Simulation summary

| crystal | symmetry | system | theory | result | experimental value |
|---|---|---|---|---|---|
| CuSbS2 | P-1, triclinic | neutral V_S (3-fold site), 32 atoms/cell | PBEsol | calculated largest energy gap near the Fermi level 0.603 eV; calculated gap between the highest occupied and lowest unoccupied levels 0.603 eV | undoped CuSbS2 (Pnma): band gap = 1.5 eV (approximate) |
| La4AuBr5 | C2/m, monoclinic | - | PET-OMat-S (machine-learned potential) | cell volume per atom 35.2 A^3/atom | - |
| PbSnS2 | C2/m, monoclinic | (010) surface, 4.1-Å-thick slab | HSE06 | calculated energy band gap 2.08 eV | bulk PbSnS2 (Pnma): optical gap = 1.05 eV |
| MnFe2Ni2 | P4/mmm | (110) surface, 6.9 Å film | r2SCAN | average DOS within approximately ±0.2 eV of the Fermi level 0.657 states/eV per atom; spin polarisation in the vicinity of the Fermi level -49.11 %; highest spin magnetic moment among all atomic sites 4.195 μB | - |